A Zn atom (bonded to 4 O; 2.47 Å from the defect) at interstitial H (charge -1; as a hydroxyl; nearest metals Ga at 2.4 Å, Zn at 2.5 Å, Zn at 2.5 Å, In at 2.6 Å and Ga at 2.8 Å) in amorphous InGaZnO_x (In/Ga/Zn molar ratio 1/2/1) was studied in r2SCAN (remark: such values missed their lab check; a learned potential made the glass; metals trap two of the electrons, and in HSE06 such forms are almost never as stable as charge +1), where its ⁶⁷Zn quadrupolar coupling constant C_Q equals -20.0 MHz and its asymmetry η_Q of the quadrupole coupling tensor equals 0.22.